Computed values

r2SCAN meta-GGA predicts that O6 Sr1 Ta2 (P-31m, No. 162) has a density of 6.98 g/cm³, an energy above competing phases of 35 meV/atom and a cohesive energy of 7.09 eV/atom. r2SCAN meta-GGA gives F13 Sb4 Tl1 (I-4, No. 82) a density of 5.20 g/cm³, an energy above competing phases of -8 meV/atom and a cohesive energy of 3.76 eV/atom. r²SCAN+U gives Cl6 Na3 Ti1 (P2_1/c, No. 14) a density of 2.38 g/cm³ and an energy above competing phases of 2 meV/atom. r2SCAN meta-GGA gives Cu2 La1 O4 (I4_1/a, No. 88) a density of 6.51 g/cm³ and an energy above competing phases of -16 meV/atom.